| compound | symmetry | theory | result |
|---|---|---|---|
| monoclinic Fe3 Mg1 P2 | C2/m | r2SCAN meta-GGA | ħω_p 1.97 eV; Fermi-surface rms average of vF 2.32 ×10⁵ m/s; ρ·λ 32.6 ×10⁻¹⁶ Ω m²; min. plasma freq. 1.27 eV; largest principal plasma frequency 2.39 eV; resistivity scaling figure of merit ρλ for the best axis 22.2 ×10⁻¹⁶ Ω m² |
| AgGa2Te3I | Cm | r2SCAN+rVV10 | Bader volume averaged over Ag sites 25.0 Å3; Bader volume averaged over Ga sites 17.9 Å3; Bader volume averaged over Te sites 40.2 Å3; Bader volume averaged over I sites 45.9 Å3 |
| rhombohedral Ce1 N1 P1 Zn1 | R-3m | r2SCAN meta-GGA | number of electrons in occupied 3p states per P atom 4.4; normalized first moment of the occupied P 3p projected density of states about the VBM -2.59 eV; number of electrons in occupied 2p states per N atom 3.7; normalized first moment of the occupied N 2p projected density of states about the VBM -2.27 eV |
| tetragonal Al1 Hf5 In2 | I4/mmm | r2SCAN meta-GGA | shear modulus G 51.4 GPa; Young modulus 133 GPa; Poisson's ratio σ 0.29; ρ_calc 11.4 g/cm³; bulk modulus of elasticity 108 GPa; universal elastic anisotropy (AU) 2.3 |